{"formula": "the reaction SiBrN(CH3)2* → SiN(CH3)2* + Br* on Mo/Si-terminated tetragonal MoSi2(110)", "xc": "RPBE//rev-vdW-DF2", "remark": "not checked against measurements", "ΔEr (each adsorbed species calculated separately) [eV]": 0.00}
{"formula": "SiH3Cl* dissociation into SiH2Cl* and H* on the Si-terminated (112) surface of tetragonal WSi2 with 6.4 preadsorbed Br atoms per nm²", "case": "1.24 nm² cell", "xc": "RPBE//rev-vdW-DF2", "remark": "the layer has a lower arrangement that the search missed; the surface itself rearranges; the layer rearranges into a higher form than its reference, and a lower one may exist", "ETS relative to the gas-phase reactant [eV]": 2.16}
{"formula": "Ge cluster model GeH(OH)2-GeH3 undergoing Ge-Ge oxidation by ClO⁻ in water", "case": "3 further explicit waters, etchant at 1 mol/L, multistep oxidation", "xc": "ωB97M-V/SMD//B3LYP-D4", "remark": "this method missed its lab check", "free energy of the pre-reaction complex with respect to the isolated reactants at 25 °C [kJ mol⁻¹]": 22.8, "ΔG(INT) vs. separated reactants (adduct, 25 °C) [kJ mol⁻¹]": 33.7, "Gibbs energy of the second transition state relative to the separated reactants (Ge-O forms, Ge-Ge breaks and O-Cl breaks, 25 °C) [kJ/mol]": 87.5, "relative free energy of the product complex (PC) at 25 °C, with the sum of the isolated reactants set to zero [kJ mol⁻¹]": -343.1}
{"formula": "interstitial hydrogen in amorphous indium gallium zinc oxide (In:Ga:Zn = 1:1:4)", "case": "156-atom sample no. 1", "xc": "HSE06 + transition-state theory with r²SCAN prefactors", "remark": "a learned potential made the glass; the activation energy is too high, to judge by measurements", "log10 of the defect diffusivity in cm²/s, charge +1, 100 °C": -15.4, "log10 of the defect diffusivity in cm²/s, charge +1, 200 °C": -12.5, "log10 of the defect diffusivity in cm²/s, charge +1, 300 °C": -10.5}
{"formula": "BAs", "sg": "F-43m", "case": "in biaxial tension in (111), equal strains in the plane, free along its normal", "xc": "DFT (PBEsol)", "average biaxial true stress at 24% equibiaxial strain [GPa]": 27.2}
{"formula": "Pt", "sg": "Fm-3m", "case": "single B-step kink (close-packed step, triangular microfacet) on (111), unreconstructed, from the vicinal (17 19 9) surface with kinks 12.5 Å apart and terraces 8.0 Å wide, for the Pt atom with 10 neighbours within 3.32 Å", "xc": "DFT (PBEsol)", "outward displacement from the bulk position normal to the vicinal surface [Å]": 0.17}
{"formula": "film of HfO2 on SiO2-covered Si(110)", "case": "interstitial H (charge +1; 1.2 Å into the amorphous HfO2 from the SiO2/HfO2 interface nearest the channel's lower face; nearest its centre are H at 0.0 Å, O at 1.0 Å and O at 2.4 Å) in a stack", "xc": "PBEsol on HSE06 geometries", "remark": "atoms' shifts narrowly missed their lab check; one small model of the interface", "O 1s ΔBE due to the defect (initial state, single atom, r = 1.0 Å from the defect centre) [eV]": 1.62, "O 1s ΔBE due to the defect (initial state, single atom, r = 2.4 Å from the defect centre) [eV]": 0.46, "Hf 4f ΔBE due to the defect (initial state, single atom, r = 2.5 Å from the defect centre) [eV]": 0.42, "O 1s ΔBE due to the defect (initial state, single atom, r = 2.5 Å from the defect centre) [eV]": 0.22, "Hf 4f ΔBE due to the defect (initial state, single atom, r = 2.7 Å from the defect centre) [eV]": 0.59, "Hf 4f ΔBE due to the defect (initial state, single atom, r = 2.8 Å from the defect centre) [eV]": 0.48}
{"formula": "Zn on Hf's site near the interface of amorphous HfO2 on amorphous InGa3Zn2O8", "case": "1.3 Å into the amorphous HfO2 from interface 2, at a site bonded to 6 O", "xc": "HISS", "remark": "one site in one model; a metastable level in HSE06; the same calculation in HSE06 missed its lab check", "Fermi level above the amorphous InGa3Zn2O8 VBM at which charge states 0 and -1 have equal formation energy [eV]": 1.63}
{"formula": "4H-SiC", "sg": "P63mc", "case": "C on Si's site next to F on C's site, 4H polytype, charge -3, on the Si site with 4 C at 1.89 to 1.90 Å", "xc": "DFT (r2SCAN)", "Si Bader charge (one atom, 3.2 Å from the defect center) [e]": 2.74, "⟨q_Bader⟩ over 2 C atoms at 3.2 Å from the defect centre [e]": -2.74, "C Bader charge (one atom, 3.3 Å from the defect center) [e]": -2.73, "Si Bader charge (one atom, 3.5 Å from the defect center) [e]": 2.74, "⟨q_Bader⟩ over 2 Si atoms at 3.6 Å from the defect centre [e]": 2.75, "Si Bader charge (one atom, 3.7 Å from the defect center) [e]": 2.75}
{"formula": "bare Cu(100) slab", "case": "O atom (in C5O5W; bonded to C; one of 5 alike) of reacted W(CO)6 (split into C5O5W (on Cu) and CO (on Cu)), coverage 0.99 per nm²", "xc": "PBEsol ΔSCF on r²SCAN+rVV10 geometries", "remark": "its lab check passed, but had no case like this; other products may be lower", "O 1s binding energy (referenced to the Fermi level, calibrated to one measured line) [eV]": 532.12}
{"formula": "aqueous conversion of [Cu(C5H8NO2)(H2O)4]⁺ (octahedral, doublet, ligand bound by 1 amine N and 1 carboxyl O) to [Cu(C5H8NO2)(H2O)3]⁺ (square pyramidal, doublet, ligand bound by 1 amine N and 1 carboxyl O)", "case": "balanced by liquid water; ligand, in any protonation state: L-prolinate", "xc": "PBE0-D3(BJ)/SMD//B3LYP-D4 with no outer waters", "remark": "not checked against measurements", "standard Gibbs energy difference (products − reactants) at 25 °C [kJ mol⁻¹]": -4.3}
{"formula": "gas-phase reaction (MeCp)PtMe3 + CH3SH → Pt(CH3S)(CH3)3 + MeCpH", "case": "MeCpH: 1-methylcyclopentadiene", "xc": "PBE0-D3(BJ)//ωB97X-D3(BJ)", "remark": "the same calculation in ωB97M-V missed its lab check on activation energies; the saddle lies below the separated products; part of the path wasn't followed, so the barrier may be higher", "enthalpy of activation at 298 K (singlet pathway, from separated reactants) [kJ mol⁻¹]": 20.4}
{"formula": "gaseous BMe2(NC4H8)", "case": "name: dimethyl(pyrrolidino)borane", "xc": "binary-encounter-Bethe (BEB) theory on G0W0 levels//ωB97X-D3(BJ)", "remark": "not checked against measurements", "electron kinetic energy at the ionisation cross-section peak (E_peak) [eV]": 72}
{"formula": "SiO2 (amorphous, 4.1 surface F per nm²)", "case": "C atom (bonded to 2 N, and to Si of the surface) of intact adsorbed 1,3-dimethylimidazol-2-ylidene, coverage 0.69 per nm²", "xc": "r²SCAN ΔSCF on r²SCAN+rVV10 geometries", "remark": "its lab check passed, but had no case like this; one small patch, and a learned potential made the glass; the surface is metastable, as it has a lower form", "C 1s core-level binding energy (CLBE, from the surface's pre-adsorption vacuum level, aligned to one measured peak) [eV]": 292.26}
{"formula": "gaseous AlC8H20NO in the saturated vapor over solid Al2(C6H14NO)2(Me)4 (C6H14NO has SMILES CC(C)N([O-])C(C)C)", "case": "molecular crystal, space group P-1, 1 formula unit per primitive cell", "xc": "PBE0-D4//rev-vdW-DF2", "remark": "the same calculation in rev-vdW-DF2 missed its lab check on differences between like compounds; melting and decomposition are ignored; this method overstates metal-organics' vapor pressures, on average over tenfold; a very soft mode may overstate the entropy and pressure", "mole fraction at T(P_vap = 1 Torr)": 5.2e-06}
{"formula": "Al(CH3)ClI on Al-terminated D0₂₃-ZrAl3(110)", "xc": "rev-vdW-DF2", "remark": "some starts fell apart, so it may be short-lived", "intramolecular Al–Cl bond length of the adsorbed species [Å]": 2.44, "intramolecular Al–I bond length of the adsorbed species [Å]": 2.82}
{"formula": "a-InGaO (In:Ga = 1:5)", "case": "O atom (bonded to 3 Ga; 3.05 Å from the defect) at an O vacancy (charge 0; the missing O was bonded to 3 Ga; nearest metals Ga at 1.7 Å, Ga at 2.2 Å, Ga at 2.2 Å, Ga at 3.4 Å and Ga at 3.5 Å)", "xc": "DFT (r2SCAN)", "remark": "such values missed their lab check; a learned potential made the glass; includes a lasting rearrangement of the glass", "nuclear quadrupole coupling constant C_Q of ¹⁷O [MHz]": 4.97, "EFG asymmetry parameter η": 0.55}
{"formula": "reaction of Mo(CH3O)Cl3 with CH3OH to form Mo(CH3O)2Cl2 and HCl in the gas phase", "xc": "CCSD(T)//ωB97X-D3(BJ)", "remark": "the same calculation in ωB97M-V missed its lab check on transition metals' reaction enthalpies", "ΔH of reaction at 298 K [kJ mol⁻¹]": 8.6}
{"formula": "beta-Si3N4", "case": "vacancy–hafnium defect pair (V_{N}–Hf_{Si}), charge -2, spin 1/2, on the N site with 3 Si at a mean 1.74 Å, about Cs symmetry, nucleus: Si with 4 N at 1.68 to 1.75 Å, 3.03 Å from the atom with the most spin, mean of 2 alike", "xc": "PBEsol on HSE06 geometries", "remark": "the isotropic part lacks core polarization", "Si-29 contact hyperfine constant [MHz]": -11.2, "silicon-29 dipolar hyperfine coupling constant (A∥ − A_iso)/2 [MHz]": -0.65}
{"formula": "TiSi", "sg": "Pnma", "case": "migration of the argon interstitial, in the fastest direction, along [010]", "xc": "PBEsol + harmonic transition-state theory on rescaled r²SCAN geometries and vibrations", "remark": "not checked against measurements; the small cell strains the interstitial, raising its energy; the small cell strains the saddle, raising its energy; the barrier for three-dimensional diffusion is at rougher settings; one hop wasn't confirmed by a DFT saddle, so a barrier may be higher; most of the impurity would be trapped at vacancies, so a measured diffusivity would be lower", "log10 diffusivity (m²/s, T = 100 °C)": -23.8, "log10 diffusivity (m²/s, T = 400 °C)": -16.0, "log10 diffusivity (m²/s, T = 800 °C)": -12.4, "Arrhenius activation energy Ea of diffusion at 400 °C [eV]": 1.30, "log₁₀[D₀/(m² s⁻¹)] at 400 °C": -6.3}
{"formula": "AlClI* → AlCl* + I*, Al/Cu-terminated η2-CuAl(001), axes b < c < a", "xc": "r²SCAN+rVV10//rev-vdW-DF2", "remark": "this method puts whole depositions too far uphill", "ΔEr (each adsorbed species calculated separately) [eV]": 0.11}
{"formula": "a-GaZnO (Ga:Zn = 1:5)", "case": "Zn atom (neighbours O at 1.93, 1.95 and 2.03 Å; H at 1.64 Å; nearest metal Zn at 2.58 Å; 1.64 Å from the defect) at interstitial H (charge -1; as H on metal; nearest metals Zn at 1.6 Å, Zn at 1.7 Å, Zn at 3.1 Å, Zn at 3.5 Å and Ga at 3.5 Å)", "xc": "DFT (r2SCAN)", "remark": "such values missed their lab check; a learned potential made the glass; usually not the lowest form at this charge; includes a lasting rearrangement of the glass; the sign means little, as η is near 1", "⁶⁷Zn quadrupole coupling constant (C_Q) [MHz]": 17.8, "EFG asymmetry parameter η": 0.86}
{"formula": "a-InZnO (In:Zn = 1:3)", "case": "In atom (bonded to 4 O; 3.71 Å from the defect) at interstitial H (charge -1; as H on metal; nearest metals Zn at 1.6 Å, Zn at 1.7 Å, Zn at 2.8 Å, Zn at 3.1 Å and Zn at 3.2 Å)", "xc": "HSE06 on r²SCAN geometries", "remark": "such values missed their lab check, which had only other elements; a learned potential made the glass; usually not the lowest form at this charge; includes a lasting rearrangement of the glass", "C_Q(¹¹⁵In) [MHz]": 245}
{"formula": "Ta2C", "sg": "P-3m1", "case": "Zn impurity, rich limits set by the pure elements or spontaneous vacancies, ignoring other compounds", "xc": "optB86b-vdW on r²SCAN geometries", "remark": "the same calculation in r2SCAN missed its lab check", "activation energy for Ta-vacancy-mediated diffusion at equilibrium under Ta-rich conditions, referenced to the most stable site [eV]": 8.12, "activation energy for Ta-vacancy-mediated diffusion at equilibrium under C-rich conditions, referenced to the most stable site [eV]": 7.13}
{"formula": "unsupported 5-cation-layer Hf0.5Zr0.5O2 (101) slab cleaved from the tetragonal P42/nmc phase", "case": "indexed on a 3.6 × 3.6 × 5.2 Å cell, Hf and Zr in alternate planes, with 1 NH3 taken up on each face per 45 Å² cell", "xc": "r²SCAN+rVV10", "remark": "not checked against measurements; the bare film is only metastable; it may have no barrier to the lower form; only metastable", "mean NH3 uptake energy per molecule, relative to the adsorbate-free film (negative if downhill) [eV]": -1.382}
{"formula": "reaction [CH3][N]1[SiH2]2[N]([CH3])[C]12[CH3]* → cyclo[C(CH3)N(CH3)SiH2N(CH3)]* on Ni/Si-terminated NiSi(010) (axes b < a < c)", "xc": "r²SCAN+rVV10//rev-vdW-DF2", "remark": "the same calculation in rev-vdW-DF2 missed its lab check; a bond is so stretched that an adsorbate may be little more than its pieces; further bonds break past the saddle", "energy barrier for the surface reaction from the adsorbed initial state [eV]": 0.48}
{"formula": "monoclinic Ga2O3", "case": "palladium atom occupying a gallium lattice site (Pd_{Ga}), on the Ga site with 6 O neighbours at a mean 2.00 Å, net spin 0 μB at charge +1 and 1 μB at charge 0", "xc": "hybrid DFT (HSE06)", "generalised configuration coordinate offset ΔQ between the +1 and 0 charge states [amu^½ Å]": 1.94, "largest single-atom relaxation between charge states +1 and 0 [Å]": 0.23}
{"formula": "single Rh adatom at an A-type step on Rh(111) with Sn in every other edge site", "xc": "transition-state theory on RPBE with PBEsol's prefactor", "remark": "the same calculation in r2SCAN+rVV10 missed its lab check on barriers; the added element's arrangement is assumed; the prefactor is assumed, and may be tenfold off; only a scale, as the barrier is under 3 kT", "terrace diffusion hop rate per path at 250 °C [s⁻¹]": 2.7e+11, "terrace diffusion hop rate per path at 400 °C [s⁻¹]": 5e+11}
{"formula": "amorphous In-Ga-Zn-O (In:Ga:Zn = 2:3:1)", "case": "O atom (of a hydroxyl; neighbours Ga at 1.93 Å (which has 5 O), In at 2.14 Å (6 O); H at 0.977 Å; 0.98 Å from the defect) at interstitial H (charge -1; as a hydroxyl; nearest metals In at 2.6 Å, Ga at 2.6 Å, In at 2.7 Å, Ga at 2.8 Å and In at 2.8 Å)", "xc": "DFT (r2SCAN)", "remark": "such values missed their lab check; a learned potential made the glass; metals trap two of the electrons, and in HSE06 such forms are almost never as stable as charge +1; includes a lasting rearrangement of the glass", "nuclear quadrupole coupling constant C_Q of ¹⁷O [MHz]": -5.99, "EFG asymmetry parameter η": 0.76}
{"formula": "α-Al2O3", "case": "zirconium–nitrogen defect pair (Zr_{Al}–N_{O}), charge +1, spin 1/2, about C1 symmetry, nucleus: O with 4 Al at 1.85 to 2.02 Å, 2.62 Å from the atom with the most spin", "xc": "hybrid DFT (HSE06)", "net p-electron spin within the atom's projector augmented-wave sphere [electrons]": 0.037}
{"formula": "Ga–O bond-breaking reaction of the Ga2O3 model cluster Ga(OH)2(H2O)-OGa(OH)2(H2O) with AcOH in water", "case": "3 further explicit waters, etchant at 1 mol/L, a path on which the metal first binds the new group", "xc": "r²SCAN-D4/SMD//B3LYP-D4", "remark": "this method missed its lab check; the change with temperature is unreliable; the metal has fewer neighbors than in many solids, so may react far more easily than its film; the metal may hold too few waters; ωB97M-V's barriers on metals are below measured ones; forms with a further bridge, which can be much lower, were left out", "log10 of the reaction rate per bond in 1/s from the Eyring equation at 80 °C with 1 M etchant": 5.6}
{"formula": "bare Ru(0001)", "case": "band of the Co-C stretch of C bonded to Co, O and three Ru (one mode per cell) at the reacting site after the step CoCp(CO)2 → Co(C5H5)(CO)* + CO*, 1.0 nm² cell", "xc": "rev-vdW-DF2", "remark": "such values missed their lab check in r2SCAN+rVV10; the product may have lower forms", "harmonic wavenumber [cm-1]": 548}